Computed values

Formula  Space group  Case  Method  Remark  Result
Si-I  -  In substitutional complexed with a Si interstitial, most favourable atomic arrangement for each defect charge  hybrid DFT (HSE06)  -  P_min (q = 0), lowest principal value of the elastic dipole tensor Pij (P > 0 for expansion) 9.5 eV; intermediate eigenvalue of the elastic dipole tensor in charge state 0 (positive for lattice expansion) 9.7 eV; largest eigenvalue of the defect force-dipole tensor at charge 0 (positive when the defect expands the lattice) 17.6 eV
isolated system of one neutral hydrogen atom and one neutral aluminum atom  -  zero of energy at infinitely separated atoms, lowest electronic state obtained  scalar-relativistic CCSD(T)  not checked against measurements  pair potential V(r) at r = 1.2 Å -1.185 eV; pair potential V(r) at r = 1.3 Å -2.171 eV
cubic Rh  #225  step running along the [011] direction on the (100) facet, obtained from the unreconstructed stepped (11 -1 1) surface with single-layer steps and 14.7 Å terraces  LDA on rescaled PBEsol geometries  the same calculation in r2SCAN+rVV10 missed its lab check  formation energy per step-edge period 246 meV; formation energy per unit length of step edge 92.5 meV/Å
perovskite CaZrO3  -  stress-free, space group Pnma  DFT-PBEsol  not checked against measurements  wavenumber of the lowest-lying optic mode at the Brillouin-zone centre (20-atom cell, no LO–TO splitting) 87 cm^-1; highest zone-centre optical phonon frequency in the 20-atom cell without LO-TO splitting 759 cm^-1
the gas-phase dissociation BaCl → Ba + Cl  -  -  r2SCAN-D4//ωB97X-D3(BJ)  not checked against measurements  bond strength (BDE, 0 K) 5.04 eV
orthorhombic LuSi  #63  -  TASK  not checked against measurements  ballistic conductance per unit area across the (111) plane 0.564 ×10¹⁵ S/m²; mean ballistic G/A, averaged over all planes 0.460 ×10¹⁵ S/m²
IrAl (CsCl prototype), Σ3 (111)[1-10] symmetric tilt grain boundary, Cu on Ir site  -  optimal segregation site, A = 0.62 nm² per solute atom  DFT (r2SCAN)  -  minimum Cu-Al distance from the solute 2.44 Å; minimum Cu-Ir distance from the solute 2.54 Å; Bader charge of solute Cu -0.76 e; V_Vor(Cu solute) 14.1 Å³
Rh(111)/Ir(111) interface between fcc Rh and fcc Ir  -  the lowest in energy of 3 small samples, listed from the bottom up, strained by up to 0.6%, close-packed rows parallel, with about 25% of the atoms exchanged at random between the two interfacial planes  DFT (r2SCAN)  the mixing is imposed, and needn't be stable  Q_Bader/A of the lower Rh 1.0 e/nm²; net sheet charge density of the upper Ir (Bader partitioning) -1.0 e/nm²
clean InP(111)A-2×2  -  reaction Zn(C2H5)2(g) → ZnC2H5* + C2H5* (dissociative adsorption; ZnC2H5 goes to the P atom and C2H5 to the In atom) at two bonded surface atoms (bare In and bare P), 1.80 nm² cell  HSE06-D3(BJ)//r2SCAN+rVV10  r2SCAN+rVV10 missed its lab check on barriers  activation energy from the adsorbed state 0.11 eV; TS energy vs. separated reactants -0.78 eV; reverse activation energy 1.59 eV; energetic span δE, max(Ej − Ei) with state j after state i 0.11 eV
a-In-Ga-O (cation ratio In:Ga = 1:1)  -  O atom (bonded to 2 In and 1 Ga; 2.84 Å from the defect) at an O vacancy holding two H (charge +2; as one H on metal and a hydroxyl; the missing O was bonded to 1 In and 2 Ga; nearest metals Ga at 1.8 Å, Ga at 1.9 Å, In at 2.4 Å, Ga at 3.4 Å and In at 3.8 Å)  HSE06 on r2SCAN geometries  such values missed their lab check; a learned potential made the glass; the sign means little, as η is near 1  oxygen-17 quadrupolar coupling C_Q 4.73 MHz
cubic BN  #216  Ge atom occupying a B lattice site, q = +1, defect density 1×10²⁰ cm⁻³, without phonon-carrier scattering  PBEsol (partly with r2SCAN force constants) + T-matrix and Boltzmann transport  the same calculation in r2SCAN missed its lab check on dopants that give free carriers; from a small supercell, whose images affect the defect strongly  κ_lat at 300 K with the defects modeled as pure mass disorder 364 W m-1 K-1
a-In-Ga-Zn-O (In:Ga:Zn = 1:4:1) containing an O_i defect  -  at a site where it rests at charge 0 as a peroxide ion, with O bonded to Ga at 1.89 Å, In at 2.11 Å, and O bonded to Ga at 1.94 Å, Zn at 2.10 Å  HSE06 (relaxed in HSE06)  a learned potential made the glass; not checked against measurements, and a related check on crystals missed; the RPA puts such levels lower in energy; one site in one model  (2-/0) transition level below the conduction band 1.34 eV
cubic In2O3 (Ia-3) doped with 1.9×10²¹ cm⁻³ Ta (6.25% of the In sites)  -  ordered array of neutral impurities, 6 nearest-neighbor O, pure host's r2SCAN lattice, local symmetry 2, spin-orbit coupling neglected  LAK on r2SCAN geometries  not checked against measurements; another form is close in energy, and other methods may prefer it; its carriers just fill a band of the ordered array, and might be free in a random alloy  theoretical average position of the impurity-derived gap band with respect to the valence band top 0.07 eV; theoretical in-gap impurity band minimum (energy above the VBM) -0.04 eV; theoretical energy above the VBM of the top of the impurity band in the bandgap 0.15 eV; fractional occupancy f of the in-gap impurity band 100 %; Ta character of the in-gap impurity band 0.0 %; contribution of the atoms neighboring Ta to the in-gap impurity band 5 %
TiBr4 adsorbed on bare CoSi2(111), ending in a Si-Co-Si trilayer  -  coverage 0.91 per nm², intact  r2SCAN+rVV10  partly dissociated, with a bond stretched by over 18%; at best metastable, as a reacted form is lower in r2SCAN+rVV10  Q_Bader(adsorbate), net -0.39 e; work function change upon adsorption -0.24 eV
amorphous SiO2 surface with an OH density of 4.1 nm⁻²  -  reaction [C2H2N3]* + Hf(NMe2)4 → NMe2* + [C2H2N3]Hf(NMe2)3 (Hf(NMe2)4 = tetrakis(dimethylamido)hafnium) at a full inhibitor layer of 1,2,4-triazole (bound by triazole + OH* → C2H2N3* + H2O; 3.4 per nm²), less one molecule per cell,, A = 1.45 nm² per cell  HSE06-D3(BJ)//r2SCAN+rVV10  not checked against measurements; one patch of a glass that a learned potential made; the slab has a lower form  apparent activation energy relative to the separated reactants -0.69 eV; activation barrier from the adsorbed state 0.37 eV; reaction energy with the products still adsorbed, referenced to the separated reactants -2.02 eV; overall reaction energy, separated reactants to separated products -0.79 eV
an extra Mg atom in silicon-rich hydrogenated amorphous silicon nitride (SiN:H) with 13% H  -  charge 0, mean over cells  r2SCAN+rVV10 on r2SCAN geometries  not checked against measurements; the glass is a bond-switching model; a lower path may be missing  overall barrier to travel 10 Å from the most stable position 2.90 eV
amorphous In-Zn oxide (In:Zn = 2:1)  -  O atom (bonded to 4 In; to 3 In without the defect; 3.36 Å from the defect) at interstitial H (charge -1; as a hydroxyl; nearest metals In at 2.5 Å, Zn at 2.6 Å, In at 2.7 Å, In at 2.9 Å and In at 2.9 Å)  DFT (r2SCAN)  not checked against measurements; a learned potential made the glass; it may ionize in a larger cell; metals trap two of the electrons, and in HSE06 such forms are almost never as stable as charge +1; includes a lasting rearrangement of the glass; without the cell's charged background, about 0.2 eV higher per unit of positive charge; with the core hole its sign may differ  initial-state O 1s core-level shift (CLS) from the mean O binding energy in the defect-free film -0.15 eV; O 1s binding energy shift in the initial-state approximation, relative to the same atom without the defect -0.25 eV
gaseous GeH2(CO)  -  name: carbonyldihydridogermanium  ωB97M-V without VV10//ωB97X-D3(BJ)  -  molecular dipole moment 0.95 D
zinc-blende GaAs  #216  interstitial P, in the energetically most favorable arrangement on its migration route  hybrid DFT (HSE06)  the same calculation in r2SCAN missed its lab check  lowest eigenvalue of the elastic dipole tensor in charge state -1, with the Fermi level at the VBM (positive for lattice expansion) 6.5 eV; P2 (principal elastic dipole components ordered P1 ≤ P2 ≤ P3, positive = expansive), q = -1, EF = E_VBM 9.6 eV; highest elastic dipole principal value for the defect with charge -1, Fermi level at the top of the valence band (expansion positive) 16.1 eV
H + WOCl4 → HCl + WOCl3 (abstraction, gas phase)  -  -  transition-state theory with Eckart tunneling on r2SCAN-D4//ωB97X-D3(BJ)  not checked against measurements; strong spin-orbit coupling is left out  log10 k_HPL at 100 °C (k in cm³/molecule/s) -8.9; log10 k_HPL at 200 °C (k in cm³/molecule/s) -9.0; log10 k_HPL at 300 °C (k in cm³/molecule/s) -9.1; log10 k_HPL at 400 °C (k in cm³/molecule/s) -9.1
gaseous TiCp(OH)2  -  name: (cyclopentadienyl)dihydroxotitanium  ωB97X-D3(BJ)  -  zero-point energy EZP 3.016 eV
the gas-phase silylation TiCpCl3 + SiH4 → Ti(SiH3)CpCl2 + HCl  -  -  PW6B95-D3(BJ)//ωB97X-D3(BJ)  not checked against measurements  activation enthalpy at 298 K relative to the separated reactants on the singlet surface 176.7 kJ/mol
GaMe3 adsorbed on a free monolayer of MoS2, with one top S in 16 missing  -  associative (non-dissociative) adsorption at 0.72 nm⁻²  r2SCAN+rVV10  -  d_min(Ga_ads-S_surf) 2.85 Å; largest Δr(Ga–C) upon adsorption 0.012 Å
aqueous cleavage of the Si-O bond of Si(OH)3-OPO(OH)2 (a cluster model of phosphosilicate glass) by F⁻  -  plus 3 explicit H2O, etchant conc. 1 M, proceeding associatively  LC-ωPBE-D3(BJ)/SMD//B3LYP-D4  this method missed its lab check; the change with temperature is unreliable  lg(k/s⁻¹) per bond from Eyring theory at 80 °C and c(etchant) = 1 mol/L 8.4